Calculated properties

bixbyite In$_2$O$_3$, In-site Ir, ground-state structure at each charge state q by DFT-r2SCAN (remark: not checked against measurements) -> relaxation volume in charge state 0 -5.2 Å³, biaxial strain coefficient of the formation energy, (001) plane, tensile strain positive, charge state q = 0 55 meV/%, strain derivative of the defect formation energy for uniaxial stress along [110] (tensile strain positive), charge state 0, minimum over defect orientations 5 meV/%, strain derivative of the defect formation energy for uniaxial stress along [110] (tensile strain positive), charge state 0, maximum over defect orientations 32 meV/%
HF + Si(OH)(OSiH$_3$)$_2$(NHSiH$_3$) → SiH$_3$(OH) + SiF(OH)(OSiH$_3$)(NHSiH$_3$) (in water), 1 M undissociated species in pure water, implicit solvent only by ωB97M-V/SMD//B3LYP-D4 (remark: checked against only a few measurements; the continuum hydrates HF too weakly) -> ΔG at 25 °C -29.4 kJ mol⁻¹, electronic energy of reaction -21.2 kJ mol⁻¹